Task: estimate the ωB97X-D3(BJ) result for gaseous Ir(C2H4)2⁺ (singlet, cation of: bis(ethylene)iridium) (remark: a ground state's spin is unsure; the ion may have a lower form).
Answer: Hirshfeld charge on the Ir atom 0.50 e and Hirshfeld charge on each ethylene ligand 0.25 e

Task: estimate the DFT-r2SCAN result for the hcp Ru(0001) / 2 atomic planes of bcc Ta(110) / hcp Ru(0001) junction (listed from the bottom up, matched at 11:9:11 surface cells, strained by up to 0.1%, each crystal's close-packed rows turned from the last one's by 5° then 5°) (remark: an idealized interface).
Answer: interlayer spacing (between the lower Ru and the Ta) 2.27 Å and shortest Ru-Ta distance (between the lower Ru and the Ta) 2.58 Å

Q: What does r2SCAN + one-dimensional multiphonon theory with HSE06 coupling give for interstitial Hf in monoclinic HfO2 (total spin moment of 1 μB in the +3 charge state and 0 μB in the +2 charge state) (remark: other routes probably dominate; such values missed their lab check badly, and real capture can be far faster)?
A: The direct multiphonon capture cross-section at 300 K (electron capture at charge +3) is 3.5e-15 cm².

Task: estimate the ωB97M-V/SMD//B3LYP-D4 result for the aqueous cleavage of the In-Sb bond of In(OH)2(H2O)-SbH2 (a cluster model of InSb) by water (3 further explicit waters, in pure water, hydrolysis) (remark: this method missed its lab check; includes the metal's uptake of water; the metal may hold too few waters).
Answer: electronic energy of the reactant complex relative to the separated reactants -66.4 kJ/mol, electronic energy of the first transition state relative to the separated reactants (2 H transfers) 83.9 kJ/mol, electronic energy of the intermediate relative to the separated reactants (with the bond whole and no new group other than water on the metal) 20.2 kJ/mol and electronic energy of the product complex relative to the separated reactants 19.2 kJ/mol

Q: What does rev-vdW-DF2 give for the reaction Al(C2H5)(acac)* → Al(acac)* + C2H5* on Al/Rh-terminated RhAl(110) (acac: acetylacetonate)?
A: The Al-C distance in the transition state (breaking bond) is 3.24 Å, the magnitude of the transition state's imaginary frequency (rigid slab) is 32 cm-1, the net Bader charge on the adsorbate in the transition state is 0.87 e and the zero-point correction to the forward barrier is 0.02 eV.

Task: estimate the ωB97X-D3(BJ) result for gaseous ZnH(OEt)⁺ (doublet, cation of: ethoxohydridozinc).
Answer: Hirshfeld charge on the Zn atom 0.67 e, Hirshfeld charge on the lone H on the central Zn -0.06 e, Hirshfeld charge on the ethoxo ligand 0.39 e, Hirshfeld spin population on the Zn atom 0.03, Hirshfeld spin population on the lone H on the central Zn 0.00 and Hirshfeld spin population on the ethoxo ligand 0.98

Q: What does CCSD(T)//ωB97X-D3(BJ) give for the gas-phase dissociative electron attachment e⁻ + SbMe2(SMe) → SbMe2⁻ + SMe (remark: not checked against measurements)?
A: The thermochemical threshold energy at 0 K is 1.64 eV.

Task: estimate the r2SCAN+rVV10 with HSE06 band edges result for a Br-for-S substitution in 2H-WS2 (remark: such peaks were too low in GaN; this method missed its lab check on levels).
Answer: emission peak if radiative (hole capture at charge 0) 0.97 eV

Q: What does rev-vdW-DF2 give for the reaction Ir(cyclo[C(CHCH3)CHCHCHCH])(cod)* → Ir(cod)* + cyclo[C(CHCH3)CHCHCHCH]* on Ir(111) (cod: 1,5-cyclooctadiene) (remark: this method puts whole depositions too far uphill)?
A: The reaction energy (each species adsorbed separately) is -0.49 eV.

Task: estimate the B2GP-PLYP-D3(BJ)//ωB97X-D3(BJ) result for the gas-phase dissociative electron attachment e⁻ + SiH3(hfac) → SiH3⁻ + hfac (hfac: hexafluoroacetylacetonato) (remark: not checked against measurements).
Answer: thermochemical threshold energy at 0 K 3.04 eV

Task: estimate the DFT-HSE06 result for Ta at an interstitial site in 4H-SiC (P63mc) (total spin moment of 0 μB in the +1 charge state and 1 μB in the 0 charge state).
Answer: mass-weighted displacement ΔQ between the charge states (+1/0) 3.41 amu^½ Å and largest displacement of an atom between the charge states (+1/0) 0.41 Å

Task: estimate the harmonic transition-state theory on optB88-vdW//rev-vdW-DF2 result for the reaction tmeda* → CH3N(CH2)CH2CH2N(CH3)CH3* + H* on Al/Ni-terminated NiAl(110) (tmeda: tetramethylethylenediamine) (remark: the same calculation in rev-vdW-DF2 missed its lab check on barriers).
Answer: log10 of the forward rate constant in s⁻¹ (200 °C) -0.5, log10 of the forward rate constant in s⁻¹ (300 °C) 1.8, log10 of the forward rate constant in s⁻¹ (400 °C) 3.5, log10 of the backward rate constant in s⁻¹ (300 °C, per site at unit coverages) 5.4 and log10 of the reaction probability per collision from the gas (300 °C) -4.1

Task: estimate the r2SCAN+rVV10 result for polar orthorhombic (Pca21) ZrO2 with Ti on 6.25% of the cation sites ((001) film at +1% biaxial strain, one quasi-random Zr30Ti2O64 cell, uniform polarization reversal with oxygen crossing the cation planes, through Pbcm).
Answer: volume per cation site (at the transition state) 33.15 Å³ and calculated band gap (at the transition state) 3.39 eV

Task: estimate the DFT-r2SCAN result for Ga-site Sn with added H close to the a-HfO2/a-InGa3Zn2O8 interface (z = 6.3 Å into amorphous InGa3Zn2O8, with z = 0 at interface 1) (remark: one site in one model; this method missed its lab check).
Answer: O-H bond length (charge state +2) 0.987 Å, harmonic O-H stretch wavenumber (charge state +2) 3307 cm-1, anharmonic O-H stretch wavenumber (charge state +2) 3006 cm-1, harmonic O-D stretch wavenumber (charge state +2) 2407 cm-1 and anharmonic O-D stretch wavenumber (charge state +2) 2250 cm-1

Q: What does r2SCAN+rVV10 give for the reaction Si-O + HBr → Si-Br + H-O of one molecule with one Si-O bond in OSG (SiCOH) with two methyl groups per three Si atoms (modeled as Si27C18O45H54) (in the final state after cleaving one typical 1.62 Å bond of a 150° Si–O–Si bridge, attacked Si center with 3 O and 1 C ligands, leaving O linked to 2 Si) (remark: the glass is a bond-switching model)?
A: The distance from the attacked Si to the leaving O is 3.69 Å, the distance from the attacked Si to the molecule's Br is 2.21 Å, the distance from the molecule's Br to the transferred H is 2.90 Å and the distance from the leaving O to the transferred H is 0.97 Å.

Task: estimate the r2SCAN+rVV10 result for ethyl mercaptan adsorbed on the clean (111) surface of aluminum (undissociated, 0.91 molecules/nm²).
Answer: shortest bond from adsorbate S to surface Al 2.61 Å and largest change in S-C bond length on adsorption 0.014 Å